Calculated properties

monoclinic hafnium oxide (P2₁/c), indium-on-hafnium substitution adjacent to interstitial lithium, charge -1, spin 1/2, about C1 symmetry, nucleus: Hf with 7 O at 2.04 to 2.24 Å, 3.31 Å from the atom with the most spin by HSE06 hybrid DFT (remark: hardly checked against measurements for such a metal; this charge is never the stable one; the orbital term is left out, and may be large; the isotropic part lacks core polarization) -> A_iso(¹⁷⁷Hf) 14.0 MHz, ¹⁷⁷Hf anisotropic hyperfine parameter b (A∥ = a + 2b) -0.84 MHz
HZO (Pc), carbon-on-oxygen substitution adjacent to a silicon-on-hafnium substitution, polar orthorhombic phase, Hf and Zr in alternate (001) planes, charge +1, spin 1/2, on the O site with 2 Hf and 1 Zr at a mean 2.11 Å, about C1 symmetry, nucleus: Hf with 7 O at 2.09 to 2.24 Å, 3.11 Å from the atom with the most spin by DD-PBE0 on HSE06 geometries (remark: the isotropic part lacks core polarization) -> A_iso(¹⁷⁷Hf) 24.5 MHz, ¹⁷⁷Hf anisotropic hyperfine parameter b (A∥ = a + 2b) 1.36 MHz